DFT results

Calculations on Mo substituting for W at the (114)[1-10] symmetric tilt grain boundary in C11b WSi2 (most stable site, one solute atom per 0.82 nm²) with r2SCAN meta-GGA yield a d_min(Mo-Si) at the Mo solute of 2.54 Å, a d_min(Mo-W) at the Mo solute of 3.09 Å, a Bader charge of the Mo solute of 0.22 e and a Mo solute Voronoi volume of 14.1 Å^3.